Simulation summary

PBEsol predicts that Pd9Ni2Se in P4/mmm (on the lattice of Pd9Ni2Te) (remark: doubtful) has a magnetic moment of 0.28 μ_B/atom.
PBEsol gives tetragonal Fe2 Mn5 Pd7 in P4/mmm, no. 123 (with the lattice vectors of Mn$_5$Fe$_2$Ni$_7$) a magnetic moment of 1.89 μ_B/atom.
r²SCAN predicts that Pb3Fe2O4Cl2 in I4/mmm has a magnetic moment of 0.72 μ_B/atom.
HSE06 gives tetragonal Gd1 Ni1 O2 in P4/mmm, no. 123 (at p = 4 GPa) a magnetic moment of 1.99 μ_B/atom.
MS1 predicts that orthorhombic Cd3 Mn1 S3 Se1 in Amm2, no. 38 (+2% (001) biaxial strain) has a magnetic moment of 0.62 μ_B/atom.
r²SCAN predicts that FeCu7 in I4/mmm (on the lattice of FePd7) has a magnetic moment of 0.44 μ_B/atom.
HSE06 predicts that rhombohedral Co2 Fe5 Pt1 in R3m, no. 160 ((0001) plane strained biaxially by +4.5%, remaining dimensions unchanged) has a magnetic moment of 2.51 μ_B/atom.
r²SCAN gives tetragonal Co4 W1 in I4/m, no. 87 a magnetic moment of 1.04 μ_B/atom.
PBEsol gives wolframite-type NiMoO$_4$ a magnetic moment of 0.33 μ_B/atom.
Experimentally, unstrained Co5 Y1 (CaCu5 type, P6/mmm) has a saturation moment per atom of 1.37 μB (1.4 K). PBEsol predicts that hexagonal Co5 Y1 in P6/mmm, no. 191 (ε_[11$\bar{2}$0] = +1.5%, uniaxial) has a magnetic moment of 1.18 μ_B/atom.
PBEsol gives trigonal Co6 Ge4 Pt1 in P3m1, no. 156 (+1.5% (0001) biaxial strain) a magnetic moment of 0.33 μ_B/atom.
As measured, FeRh2Ge (L21 type, tetragonally distorted, I4/mmm) has a saturation moment per atom of 0.547 μB (77 K, in 3 kOe field, may be unsaturated). PBEsol gives FeRh2Ge in I4/mmm (spins up-up-down) a magnetic moment of 0.31 μ_B/atom.
r2SCAN-L gives rhombohedral Al1 In2 O6 Ti1 in R3, no. 146 (-1% (0001) biaxial strain) a magnetic moment of 0.09 μ_B/atom.
TASK predicts that orthorhombic Co2 Cu1 Sn2 in Pmma, no. 51 ((100) plane strained biaxially by +1.6%, remaining dimensions unchanged) has a magnetic moment of 0.41 μ_B/atom.
PBEsol predicts that rhombohedral Ca2 Cr1 Rh3 in R$\bar{3}$m, no. 166 has a magnetic moment of 0.00 μ_B/atom.
Experimentally, Co (hexagonal) has a saturation moment per atom of 1.715 μB (saturation moment at 0 K). rMS-RPBEl gives dhcp Co (ferromagnetically ordered) a magnetic moment of 1.71 μ_B/atom.